r2SCAN gives an NbOI2-type monolayer of NbOClI (Cl above, I below) (in a form with the cell's two metals shifted opposite ways, on the polar form's lattice) (remark: not checked against measurements) an energy difference ΔE (this structure minus the polar one) of 5.4 meV per 8-atom cell.

DD-PBE0 on HSE06 geometries gives a Li–La defect pair (Li_i–La_Hf) in monoclinic HfO2 (charge +2, spin 1, about C1 symmetry, nucleus: Hf with 7 O at 2.01 to 2.38 Å and 1 Li at 2.78 Å, 3.96 Å from the atom with the most spin) (remark: the isotropic part lacks core polarization) an isotropic hyperfine coupling constant of ¹⁷⁷Hf of -12.6 MHz and an axial part (A∥ − A_iso)/2 of the ¹⁷⁷Hf hyperfine tensor of 0.52 MHz.

r2SCAN predicts that an adatom of tungsten on the C11b WSi2(101) surface with silicon as the topmost layer (ideal surface with the energetically preferred termination) (remark: this method missed its lab check on pure metals' adatoms; uses lower magnetic states in which it wasn't relaxed; this ideal face wouldn't be stable in equilibrium) has an E_m∥, migration barrier in the [010] direction of 0.97 eV.

r2SCAN predicts that an O vacancy holding one H (charge -1; with two electrons trapped on metals) in non-crystalline Ga2O3 (remark: not checked against measurements; a learned potential made the glass; without the cell's charged background, about 0.2 eV higher per unit of positive charge; with the core hole its sign may differ; some sites aren't minima in HSE06; some sites include a lasting rearrangement of the glass) has an initial-state O 1s BE shift (avg. over O within 4 Å of the defect vs. same atoms without it, avg. of 27 sites) of -0.10 eV, a ΔBE(O 1s) (initial state, with defect minus without for the same atoms, mean over O at r ≤ 4 Å from the defect, min over 27 sites) of -0.26 eV and a maximum over 27 defect sites of the mean initial-state O 1s core-level binding-energy shift of O atoms within 4 Å of the defect, relative to the same atoms without the defect of 0.27 eV.

HSE06 gives interstitial Ni in α-Al2O3 (R-3c) (net spin 1 μB at charge -1 and 0 μB at charge -2) (remark: one charge is never the lowest (negative U); one vibration describes it poorly; from an extrapolated curve; such values missed their lab check) an electron–phonon coupling strength (Huang–Rhys factor) in charge state -2, from the geometry of charge state -1 of 35.

r2SCAN+rVV10 gives the band of the antisymmetric Si-O stretch of O bonded to two Si (mixed with the O-C stretch of CH3 bonded to O; one mode per cell) at the reacting site after the step O-H* + SiPh(OMe)3 → O-SiPh(OMe)2* + MeOH on amorphous SiO2 surface with 4.1 OH groups per nm² (simulation cell of 1.5 nm²) (remark: not checked against measurements; one small patch, and a learned potential made the glass; the product may have lower forms) an I_IR per cell (E ⊥ surface) of 230 km/mol.

TASK gives interstitial H near the interface of nitrided SiO2 on Si0.75Ge0.25(110) strained to Si (d = 0.5 Å from interface 1 into a-SiO2, bonding: 1 N (q = +1), 1 Si (q = -1)) (remark: one site in one model; one charge is only metastable; the H stays a proton, with its electrons on the stack's own atoms; the same calculation in HSE06 missed its lab check) an E(+1/0) − E_V, with E_V of Si0.75Ge0.25 of 1.15 eV.

r2SCAN on HSE06 geometries predicts that a W–Al defect pair (W_Hf–Al_Hf) in ordered Hf0.5Zr0.5O2 (Pc) (polar orthorhombic phase, Hf and Zr in alternate (001) planes, charge -1, spin 1, about C1 symmetry, nucleus: W with 7 O at 1.98 to 2.31 Å, part of the defect and with the most spin) has a Voronoi atomic spin population ρ of 1.465 electrons.

ωB97M-V//ωB97X-D3(BJ) predicts that the gas-phase DI process e⁻ + Cr(CO)5(PF3) → 2e⁻ + Cr(CO)4(PF3)⁺ + CO (remark: not checked against measurements; far from the other functionals; the double hybrid and the other functionals disagree; a ground state's spin is unsure) has a reaction threshold energy from thermochemistry at 0 K of 9.26 eV.

r2SCAN+rVV10 gives Mn5 cluster on Ir(111) (lowest-energy non-flat-lying structure) a closest Mn···Mn contact within the cluster of 2.54 Å, a minimum distance to surface Ir atoms of 2.50 Å, a Bader charge transfer from the cluster to the support (positive when the cluster loses electrons) of 2.36 e, a μ_spin(cluster), Hirshfeld of 5.0 Bohr magnetons and an E_adh, frozen free-cluster reference (positive = bound) of 12.97 eV.

r2SCAN gives a Ga atom (bonded to 4 O; to 5 O without the defect; 3.99 Å from the defect) at an O vacancy (charge +2; the missing O was bonded to 2 Ga and 1 Zn; nearest metals Ga at 1.6 Å, Ga at 2.4 Å, Zn at 2.8 Å, Ga at 3.4 Å and Ga at 3.6 Å) in amorphous Ga-Zn oxide (Ga:Zn = 5:1) (remark: not checked against measurements; a learned potential made the glass; without the cell's charged background, about 0.2 eV higher per unit of positive charge; with the core hole its sign may differ) a Ga 1s XPS binding energy shift (initial-state approximation) referenced to the mean of all Ga sites in the defect-free film of 0.22 eV and an initial-state gallium 1s core-electron binding energy minus that of the same atom without the defect of 0.63 eV.

r2SCAN+rVV10 predicts that a Cl atom (in Cl4Ta; bonded to Ta; accepting an H bond from O) of the adsorbed product of the step O-H* + TaCl5 → O-TaCl4* + HCl on hydroxylated monoclinic ZrO2 (-111) facet with 4.5 μ-OH groups per nm² (surface coverage 0.75 nm⁻²) (remark: the product may have lower forms) has a d(Cl–Ta) of 2.37 Å, a H···A distance as acceptor A in O–H···A of 2.14 Å and a height above the topmost non-hydrogen atom of the adsorbate-free surface of 1.5 Å.

rev-vdW-DF2 on r2SCAN+rVV10 geometries predicts that a single In atom on unsupported pristine trigonal-prismatic (1H) monolayer MoS2 at 6% equibiaxial tensile strain (remark: the same calculation in r2SCAN+rVV10 missed its lab check) has a −ΔE_ads at the most stable site, relative to the free atom of 2.11 eV and a saddle-point energy for permeation relative to the free atom of 1.56 eV.

RPBE//r2SCAN+rVV10 gives the reaction SiH4(g) + NH2* → NH(SiH3)* + H2(g) (exchange with a surface group; the two bonds swap partners) at a surface Ga atom on H/GaN(0001), with the reaction site excluded from the H coverage (three-quarters of the surface atoms H-terminated, an adjacent Ga among them, A = 1.05 nm² per cell) (remark: not checked against measurements; a higher saddle may lie on the way; the saddle covers only a later part of the step; the saddle covers only part of the step; the surface rearranged as it relaxed) a reverse barrier from the adsorbed products of 0.41 eV.

r2SCAN gives B on C's site next to Sn on C's site in C (Fd-3m) (charge +1, C3v symmetry, atom: the defect's B, with 3 C and 1 Sn as neighbours) an on-site IFC along the stiffest principal axis (rest of the lattice fixed) of 40.8 eV/Å², a middle eigenvalue of the on-site force-constant matrix with all other atoms held fixed of 39.3 eV/Å² and an on-site force constant along the softest direction (all other atoms fixed) of 32.7 eV/Å².

harmonic transition-state theory on rev-vdW-DF2 gives the surface reaction Ru(CO)5(a) → Ru(CO)4(a) + CO(a) on Al-terminated RuAl(100) with H preadsorbed at 16.1 atoms nm⁻² (A = 1.61 nm²) (remark: this method missed its lab check on clean surfaces' barriers; may be too fast, as any rise to the separated fragments isn't counted) a log10 of the rate constant of the forward reaction in s⁻¹ at 200 °C of 7.5, a log10 of the rate constant of the forward reaction in s⁻¹ at 300 °C of 8.8 and a log10 of the rate constant of the forward reaction in s⁻¹ at 400 °C of 9.7.

optB86b-vdW on r2SCAN geometries gives Pd migration by the vacancy mechanism in TaN (P-6m2) (on N's site, paired with a vacancy of N, rich limits set by the pure elements or spontaneous vacancies, ignoring other compounds) (remark: the same calculation in r2SCAN missed its lab check; diffusion in real samples may be far faster) an activation energy for diffusion including vacancy formation in the tantalum-rich limit of 5.18 eV and an activation energy for diffusion including vacancy formation in the nitrogen-rich limit of 7.85 eV.

PBEsol ΔSCF on r2SCAN+rVV10 geometries predicts that a surface Zn atom (bonded to H and 2 O; 0.3 Å above the adsorbate-free surface's top heavy atom) beside reacted Si2H6 (split into H4Si2 (on O and Zn) and 2 × H (on Zn)) on bare wurtzite ZnO(10-10) (coverage 0.75 per nm²) (remark: its lab check passed, but had no case like this; other products may be lower) has a Zn 2p3/2 core-level shift with respect to the substrate line of 0.47 eV.

transition-state theory on r2SCAN+rVV10 gives a single Pd adatom on Si(111), with one F on each top Si atom (remark: this method missed its lab check on barriers; the adatom is metastable, as it's lower once it enters or rearranges the surface; it lies within the top layers, so is no ordinary adatom; the saddle lies beneath the surface; an idealized termination) a single-path hopping rate in the most favorable direction at 25 °C of 4.3e+07 s⁻¹, a single-path hopping rate in the most favorable direction at 100 °C of 4e+08 s⁻¹, a single-path hopping rate in the most favorable direction at 250 °C of 5e+09 s⁻¹ and a single-path hopping rate in the most favorable direction at 400 °C of 2e+10 s⁻¹.

rev-vdW-DF2 gives the reaction Al(hfac)(CH3)* → Al(hfac)* + CH3* on Al/Cu-terminated θ-CuAl2(101) (hfac: hexafluoroacetylacetonate) (remark: this method missed its lab check) a reaction barrier measured from the adsorbed reactant of 0.89 eV.

PBEsol ΔSCF on r2SCAN+rVV10 geometries predicts that a Cl atom (in Cl2HSi; bonded to Si, and to Al of the surface) of reacted SiHCl3 (split into Cl2HSi (on Al and N) and Cl (on Al)) on clean (10-10) surface of AlN (surface coverage 1.08 nm⁻²) (remark: not checked against measurements; other products may be lower) has a ΔBE(Cl 2p3/2) vs. Cl bonded to Si in SiHCl3(g) of -1.37 eV.

HISS gives interstitial oxygen in amorphous indium gallium zinc oxide (In:Ga:Zn = 3:1:1) (remark: a learned potential made the glass; not checked against measurements, and a related check on crystals missed) a standard deviation of the ε(0/-2) transition level across defect sites of 0.25 eV and an intersite standard deviation of the height of the (0/-2) level above the top of the valence band of 0.23 eV.

ωB97X-D3(BJ) predicts that the gas-phase abstraction Sc(Me-amd)3 + OH → Sc(CH3NC(CH3)NCH2)(Me-amd)2 + H2O (Me-amd: N,N'-dimethylacetamidinate) has a change in entropy from reactants to products at 298 K and 1 bar of 10.1 J/(mol K) and a zero-point vibrational energy contribution to the heat of reaction of -1.9 kJ mol⁻¹.

HSE06-D3(BJ)//r2SCAN+rVV10 gives the etch step (*N)2(*NH)Hf(NH2) + HF(g) → (*N)2(*NH)HfF + NH3(g) (HF replacing NH2; Hf in place of the reacting Si atom; the site also has a dative bond to *NH) on β-Si3N4(0001) slab capped with 6.0 NH2/nm² and 6.0 NH/nm² (in-plane cell area of 1.50 nm²) a calculated energy gap E_g of the thin slab with its surface states prior to the reaction of 4.13 eV, a slab HOMO energy vs. vacuum before the reaction step of -4.86 eV, a lowest unoccupied orbital energy of the initial slab on the absolute vacuum scale of -0.73 eV, a calculated thin-slab band gap including surface states after the reaction step and removal of any gaseous product of 4.34 eV, a position of the slab's highest occupied electronic level after the step and loss of any gaseous product (vacuum level set to zero) of -5.14 eV and an E_LUMO − E_vac of the slab (after the step, any gaseous product desorbed) of -0.80 eV.